When an O atom (bonded to 1 In, 1 Ga and 1 Zn; 3.60 Å from the defect) at an O vacancy holding one H (charge +1; as H on metal; the missing O was bonded to 2 In and 1 Zn; nearest metals In at 1.9 Å, Zn at 2.3 Å, In at 2.6 Å, Ga at 2.9 Å and Ga at 3.3 Å) in amorphous In-Ga-Zn-O (In:Ga:Zn = 3:2:1) is calculated with r2SCAN (remark: such values missed their lab check; a learned potential made the glass; includes a lasting rearrangement of the glass), the ¹⁷O quadrupole coupling constant (C_Q) is 3.94 MHz and the quadrupolar asymmetry is 0.68. When HfIrGe (Pnma) (r2SCAN structure, axes b < a < c) is calculated with r2SCAN + Boltzmann transport with a constant mean free path (remark: this method missed its lab check; the mean Hall coefficient's sign depends on the scattering that is assumed; the bands' parts of the mean Hall coefficient nearly cancel, so unequal scattering could change even its sign), the ordinary Hall coefficient R0 at 295 K in a weak field parallel to a (negative for electron-like carriers) is -1.55 ×10⁻¹⁰ m³/C, the ordinary Hall coefficient R0 at 295 K in a weak field parallel to b (negative for electron-like carriers) is 1.08 ×10⁻¹⁰ m³/C, the ordinary Hall resistivity per unit field ρH/B at 295 K for weak B along c (negative for electron-like conduction) is 0.453 ×10⁻¹⁰ m³/C and the directional mean of the ordinary Hall coefficient for ωcτ ≪ 1 at 295 K (RH < 0 for electrons) is -0.003 ×10⁻¹⁰ m³/C. We ran PBE0-D3(BJ)//ωB97X-D3(BJ) on the reaction SbS2(g) + e⁻ → SbS⁻(g) + S(g) (remark: not checked against measurements) and found that its thermochemical threshold Eth(0 K) is 0.76 eV. When the reaction PH3(g) → PH2* + H* (dissociative adsorption) at the two atoms of one dimer (bare Si and bare Si) on 2×1-reconstructed clean Si(001) surface at +1.5% biaxial in-plane strain (2.44 nm² slab cell) is calculated with rev-vdW-DF2//r2SCAN+rVV10 (remark: r2SCAN+rVV10 missed its lab check on barriers), the ΔE‡ (from the adsorbed state) is 0.65 eV, the ΔE‡ measured from the infinitely separated reactants is -0.49 eV and the reverse reaction barrier is 1.70 eV. When the initial uptake of bis(ethylcyclopentadienyl)ruthenium after the inhibitor acetic acid (100 Pa; a full layer wherever it stays) on bare Mo(110) vs. methylated amorphous SiO2 standing in for SiOCH, σ(Si-CH3) = 2.8 nm⁻², σ(OH) = 1.4 nm⁻² (partial pressure of the precursor: 10 Pa) is calculated with transition-state theory on optB88-vdW//r2SCAN+rVV10 (no better than guessing on published processes) (remark: r2SCAN+rVV10 missed its lab check on sticking probabilities; first steps on ideal surfaces, not a film's selectivity; one patch of a glass that a learned potential made; the slab may have a lower form; this approach missed its lab check on selectivity), the log10 of the relative uptake rate on Mo(110) versus SiOCH at 150 °C is 13.3. When an O atom (neighbours Zn at 2.03 Å (which has 4 O), Ga at 2.04 Å (5 O), In at 2.13 Å (4 O), Ga at 2.30 Å (4 O); 2.44 Å from the defect) at an O vacancy (charge +1; the missing O was bonded to 1 Ga and 2 Zn; nearest metals Ga at 1.5 Å, Zn at 2.0 Å, Zn at 2.0 Å, Ga at 2.9 Å and Ga at 3.0 Å) in InGaZnO4 (amorphous, quench rate = 3 K/ps) is calculated with LAK on r2SCAN geometries (remark: a learned potential made the glass; this form is never the stable one in HSE06), the integrated s spin density within the atom's PAW sphere is 0.009 electrons and the p component of the local spin magnetization in the PAW sphere is 0.061 electrons. We ran r2SCAN+rVV10 on aniline adsorbed on TiN(111), with a full layer of NH in the places of the next N (0.93 nm² cell) and found that its shortest carbon–hydrogen distance, from the molecule to the surface is 2.58 Å and its Bader net charge of the adsorbate is 0.01 e. We ran harmonic transition-state theory on optB88-vdW//rev-vdW-DF2 on loss of one Cl atom from adsorbed SiClI3 to the surface, forming SiI3* and Cl*, on Si-terminated TiSi2 (C54) (111) (remark: the same calculation in rev-vdW-DF2 missed its lab check on barriers; only an estimate, as no saddle converged) and found that its log10 k_fwd (s⁻¹) at 200 °C is 8.1, its log10 k_fwd (s⁻¹) at 300 °C is 8.9, its log10 k_fwd (s⁻¹) at 400 °C is 9.4, its log10 of the reverse rate coefficient in s⁻¹ per surface site at 300 °C, for unit coverages of the reacting species is 0.6 and its log10 of the reactive sticking coefficient at 300 °C is -1.8. When the gas-phase silylation Ir(CH2CHCHCH2)Cp + SiH4 → Ir(CH2CHCHCH2)(SiH3) + CpH is calculated with ωB97X-D3(BJ), the ΔS_rxn at 298 K and 1 bar is 57.4 J/(mol K) and the ΔZPE_rxn is -0.8 kJ mol⁻¹. We ran rev-vdW-DF2 on the reaction HF* + O* → OH* + F* on Mo(110) and found that its r(F···H) of the scissile bond in the transition structure is 1.14 Å, its H-O separation at the saddle point for the nascent bond is 1.24 Å, its ν_imag of the transition state (magnitude, slab frozen) is 466 cm^-1, its net Bader charge of the adsorbate at the transition state is -1.23 e and its ΔE_ZPE‡ for the forward reaction is -0.03 eV. When the reaction SiCl* + H* → HCl* + Si* on Co/Si-terminated CoSi(100) precovered with 16.2 Si per nm² (simulation cell of 1.17 nm² in the surface plane) is calculated with rev-vdW-DF2 (remark: the barrier may be far too high, as the path may not begin at the reactant's lowest pose; the surface itself rearranges; the layer rearranges into a lower form than its reference; the layer is metastable), the r(Si···Cl) of the scissile bond in the transition structure is 2.76 Å, the Cl-H separation at the saddle point for the nascent bond is 1.59 Å, the ν_imag of the transition state (magnitude, slab frozen) is 713 cm^-1, the net Bader charge of the adsorbate at the transition state is -0.08 e and the ΔE_ZPE‡ for the forward reaction is -0.12 eV. We ran DD-RSH-CAM on a Co dopant on a Si site in zinc-blende GeSi (remark: this charge state isn't settled) and found that its nearest-neighbour Co–Ge distance, charge state -2 is 2.39 Å and its off-center displacement of Co (charge state -2) is 0.04 Å. When gaseous Ta(NEt2)3⁺ (doublet, cation of: tris(diethylamido)tantalum) is calculated with ωB97X-D3(BJ), the distance from central Ta to ligand N is 1.928 Å and the N–Ta–N angle is 119 deg. When wurtzite GaN co-doped with Zn (12.5% of cation sites) and Ti (12.5% of cation sites) (zero external stress, single Ga36Zn6Ti6N48 SQS cell, lowest-lying free (unconstrained) switching path found, 48-f.u. cell) is calculated with HSE06 on r2SCAN+rVV10 geometries (remark: not checked against measurements), the ΔEsw (switching barrier) is 88.5 meV per formula unit. When gaseous BCl2(OSiMe3) (name: dichloro(trimethylsiloxy)borane) is calculated with PBE0-D3(BJ)//ωB97X-D3(BJ) (remark: not checked against measurements), the vertical IP is 10.24 eV and the AIE is 9.57 eV. We ran LAK on r2SCAN geometries on a Zn atom (bonded to 4 O; 2.34 Å from the defect) at interstitial H (charge -1; as H on metal; nearest metals Zn at 1.7 Å, In at 2.1 Å, Zn at 2.3 Å, Ga at 2.6 Å and In at 3.2 Å) in amorphous In-Ga-Zn-O (In:Ga:Zn = 1:1:2) (remark: such values missed their lab check; a learned potential made the glass; usually not the lowest form at this charge; the sign means little, as η is near 1) and found that its electric quadrupole interaction constant C_Q(⁶⁷Zn) is 21.9 MHz. We ran r2SCAN on wurtzite AlN doped with 41.7% Lu on the cation sites (fully relaxed, single Al28Lu20N48 SQS) (remark: the same calculation in r2SCAN+rVV10 missed its lab check) and found that its thickness-extensional coupling factor squared, k_t² is 18.1 %. We ran transition-state theory on r2SCAN+rVV10 on bis(tert-butylimido)bis(dimethylamido)molybdenum adsorbed on bare Pt(111) slab (surface cell area 1.07 nm², p = 10 Pa) (remark: its electronic state is in doubt) and found that its common logarithm of the fraction of sites occupied by the intact molecule at equilibrium at 250 °C, disregarding reactions is 0.0. When the gas-phase dissociative electron attachment e⁻ + AsF5 → AsF4⁻ + F is calculated with PBE0-D3(BJ)//ωB97X-D3(BJ) (remark: not checked against measurements), the thermochemical threshold Eth(0 K) is -0.18 eV. We ran transition-state theory on HSE06-D3(BJ)//r2SCAN+rVV10 with a ωB97M-V cluster correction on the reaction Cl* + H* → HCl(g) (recombinative desorption) at neighbouring atoms of two dimers in one row (Si-Cl and Si-H) on otherwise H-covered Si(001)-2×1, with one C atom just under the site (2.36 nm² cell) (remark: r2SCAN+rVV10 missed its lab check on barriers; the products lie above the transition state; the saddle may be that of another motion) and found that its log10 of the rate constant in s⁻¹ at 400 °C is -11.0, its log10 of the rate constant in s⁻¹ at 600 °C is -5.3, its log10 of the rate constant in s⁻¹ at 800 °C is -1.8 and its log10 of the rate constant in s⁻¹ at 1000 °C is 0.7. When gaseous MeSO3H (name: methanesulfonic acid) is calculated with binary-encounter-Bethe (BEB) theory on Hartree-Fock orbitals with an ωB97M-V threshold, the maximum total electron ionization cross section σ_max is 9.02 Å². When the reaction HfCp(NMe2)3 → C11H22HfN3* + H* (by C-H scission; HfCp(NMe2)3 = (cyclopentadienyl)tris(dimethylamido)hafnium) on Ru(0001) with 1 ML of H in fcc hollow sites (lateral cell area: 1.01 nm²) is calculated with optB88-vdW//r2SCAN+rVV10 (remark: r2SCAN+rVV10 missed its lab check on barriers), the transition-state level, with the zero of energy at the separated reactants is 0.20 eV. When a Ru interstitial defect in rutile titanium dioxide (P42/mnm) is calculated with r2SCAN (remark: the spin is unsure; a lower state may be missing), the unpaired-spin count for q = +6 is 2, the unpaired-spin count for q = +5 is 3, the unpaired-spin count for q = +4 is 2, the unpaired-spin count for q = +3 is 1, the unpaired-spin count for q = +2 is 0.0 and the unpaired-spin count for q = +1 is 1. When polar o-ZrO2 with 12.5% of the cations replaced by La, placed by filling adjacent cation planes normal to its b axis in turn, and 3.12% of the O sites vacant for compensation (zero stress, Zr28La4O62 supercell, single domain, axis 1 ∥ long axis, axis 3 ∥ P (fluorite reference)) is calculated with PBEsol (remark: not checked against measurements; linear only in small strains; functionals disagree widely), the d33 piezoelectric coefficient is -2.2 pm/V and the d33,f with in-plane substrate clamping, along c is -3.18 pm/V. When one Cl2 molecule in hybrid organosilica glass (SiCOH) with CH2 substituted for one in four bridging oxygens (simulation cell Si32C16O48H32) (deepest energy well in a single cell, centered 2.84 Å from the closest atom of the undisturbed matrix, with a closest contact of 2.66 Å between Cl and O) is calculated with rev-vdW-DF2 on r2SCAN+rVV10 geometries (remark: not checked against measurements; the glass is a bond-switching model; for the intact gas, which may also react with the glass), the energy of solution from the gas phase (negative if energetically favourable) is -0.50 eV. When an O atom (bonded to 3 Ga; 3.98 Å from the defect) at an O vacancy (charge +2; the missing O was bonded to 3 Ga; nearest metals Ga at 2.6 Å, Ga at 2.8 Å, Ga at 2.8 Å, Ga at 3.0 Å and Ga at 3.2 Å) in amorphous Ga2O3 is calculated with LAK on r2SCAN geometries (remark: such values missed their lab check; a learned potential made the glass), the ¹⁷O quadrupole coupling constant (C_Q) is 5.55 MHz. When a Sn interstitial defect in hafnium oxide (HfO2) (Pca21) (at the lowest point of the migration energy curve) is calculated with r2SCAN (remark: a rival form or path lies close; not checked against measurements), the relaxation volume in charge state 0 is 28.9 Å³. We ran HISS on Os on Al's site in α-Al2O3 (R-3c) (net spin 1 μB at charge -4 and 2 μB at charge -5, in a metastable form at charge -4) (remark: one charge is never the lowest (negative U); the same atoms are lower as another defect; an unsure charge correction; such values missed their lab check) and found that its vertical optical transition energy for electron ionization at q = -5 is 4.00 eV and its vertical PL energy, valence band hole captured by the defect at q = -5 is 5.44 eV. We ran r2SCAN on PBEsol geometries on randomly placed Si vacancies in dinickel silicide (Ni2Si) (Pnma) (defect-to-lattice-site ratio 12.0:100, corresponding to 36% of the silicon positions) (remark: the lattice partly rebuilt itself on relaxing; not fully relaxed) and found that its approx. Si share of PDOS(EF) is 3 % and its approx. Ni share of PDOS(EF) is 97 %. When a surface Cu atom (bonded to H and 9 Cu; level with the adsorbate-free surface's top heavy atom; one of 3 alike) beside reacted Ge2H6 (split into Ge2H5 (on Cu) and H (on Cu)) on Cu(111) (clean surface) (adsorbed at a surface density of 1.14 × 10¹⁴ per cm²) is calculated with r2SCAN ΔSCF on r2SCAN+rVV10 geometries (remark: its lab check passed, but had no case like this; other products may be lower), the EB(Cu 2p3/2) (EF = 0, calibrated to one experimental line) is 932.74 eV, the binding energy offset of the copper 2p3/2 photoemission peak from the substrate's own peak is -0.06 eV, the Cu 2p3/2 initial-state shift vs. the substrate line is -0.12 eV and the final-state term of ΔEB(Cu 2p3/2) relative to the substrate peak is 0.06 eV. When a Cl atom (bonded to Ti, and to Si of the surface; one of 2 alike) of intact adsorbed TiCl4 on clean Si-Co-Si trilayer-terminated CoSi2(111) (adsorbed at a surface density of 0.91 × 10¹⁴ per cm²) is calculated with RPBE ΔSCF on r2SCAN+rVV10 geometries (remark: its lab check passed, but had no case like this; at best metastable, as a reacted form is lower), the EB(Cl 2p3/2) (EF = 0, calibrated to one experimental line) is 198.77 eV. When In-substituted Si3Ge (P-4m2, 1.04% of Si atoms replaced, dopant density 3.8×10²⁰ cm⁻³) (ordered alloy, periodic array of neutral dopants, site beside 2 Si and 2 Ge, at the undoped r2SCAN lattice, site symmetry mm2, no spin-orbit coupling) is calculated with LAK on r2SCAN geometries (remark: not checked against measurements; another form is close in energy, and other methods may prefer it; the mass is rough, as the band is strongly mixed), the folding-corrected band slope dE/dk at the Fermi surface relative to the undoped band's is 0.88.